DFT-PBEsol gives Ti3P-type SiTa₃ a Tc (μ* = 0.10) of 0.30 K and a Tc (μ* = 0.16) of 0.00 K.
DFT (r2SCAN) gives Ga₂O₆SnSr [R3̄, rhombohedral] (at a temperature of 300 K) a median heat-carrier speed in the most thermally conductive direction of 2.9 km s⁻¹ and a median phonon scattering time for heat-carrying modes in the direction of best heat conduction of 11 ps.
DFT (r2SCAN) gives Hf₂O₅Se₂Y₂ [I4/mmm, tetragonal] an average energy of the polar longitudinal-optic modes of 56 meV.
HSE06+SOC gives free holes in O₅Se₂Sr [P1̄, triclinic] (remark: The holes are so heavy that they may hop rather than move in bands, which the calculation assumes) a maximum PF/τ at 300 K of 4.1 ×10¹⁰ W/(m K² s), a maximum PF/τ at 600 K of 5.2 ×10¹⁰ W/(m K² s) and a maximum PF/τ at 900 K of 5.5 ×10¹⁰ W/(m K² s).
r2SCAN+SOC predicts that free carriers (electrons) in BaO₇Te₂Zn [Ama2, orthorhombic] has a maximum PF/τ at 300 K of 12 ×10¹⁰ W/(m K² s), a maximum PF/τ at 600 K of 20 ×10¹⁰ W/(m K² s) and a maximum PF/τ at 900 K of 26 ×10¹⁰ W/(m K² s).
HSE06+SOC predicts that free carriers (electrons) in O₂Sr [C2/c, monoclinic] has an absolute Seebeck coefficient S(T = 900 K) at doping level N = 1e+18 cm⁻³ of -708 μV K⁻¹, an absolute Seebeck coefficient S(T = 900 K) at doping level N = 1e+19 cm⁻³ of -510 μV K⁻¹, an absolute Seebeck coefficient S(T = 900 K) at doping level N = 1e+20 cm⁻³ of -314 μV K⁻¹ and an absolute Seebeck coefficient S(T = 900 K) at doping level N = 1e+21 cm⁻³ of -135 μV K⁻¹.
HSE06+SOC gives free holes in BiLa₃O₇ [Cmcm, orthorhombic] an absolute Seebeck coefficient S(T = 600 K) at doping level N = 1e+18 cm⁻³ of 727 μV K⁻¹, an absolute Seebeck coefficient S(T = 600 K) at doping level N = 1e+19 cm⁻³ of 529 μV K⁻¹, an absolute Seebeck coefficient S(T = 600 K) at doping level N = 1e+20 cm⁻³ of 333 μV K⁻¹ and an absolute Seebeck coefficient S(T = 600 K) at doping level N = 1e+21 cm⁻³ of 149 μV K⁻¹.
DFT (r2SCAN) predicts that MgIn2F8 [C2/m] has a F rms displacement from equilibrium along a, ⟨u_a²⟩^(1/2), at 298 K of 0.102 Å, a square root of the b-axis mean-square displacement of F at 298 K of 0.119 Å and a root mean square atomic displacement (F, ∥ c, 298 K) of 0.113 Å.
DFT (r2SCAN) gives double perovskite Ba2ScTaO6 [Fm-3m] (at 300 K) a median mean free path (MFP) of heat-conducting phonons of 24 nm, a v_median of heat-carrying phonons of 3.2 km s⁻¹ and a median τph (heat carriers) of 9.7 ps.
DFT (r2SCAN) gives Zn2Si2AsP3 [C2] a percent change in lattice parameter a per 1% change in volume of 0.33, a relative change in lattice constant b (%) for a volume expansion of 1% of 0.33 and a percent c-axis strain at 1% volumetric strain of 0.34.
r2SCAN+SOC predicts that Ba3ThSe7 [Imm2] (remark: The undoped crystal's own electrons and holes change the coefficient by 10 μV/K or more up to 10¹⁹ per cm³ at 900 K, and the second set's often at heavier doping and lower temperature too. Those values hang on the gap, and on giving electrons and holes the same relaxation time. r2SCAN usually makes a gap too narrow. HSE06 gives these bands a gap of 1.72 eV) has a Seebeck coefficient S of the undoped material at 600 K of -812 μV K⁻¹ and a Seebeck coefficient S of the undoped material at 900 K of -615 μV K⁻¹.
PBEsol+SOC predicts that α-Ta5Si3 [I4/mcm] has a plasma energy ħω_p along a of 1.8 eV and a Drude plasma energy ħω_p in the c direction of 2.4 eV.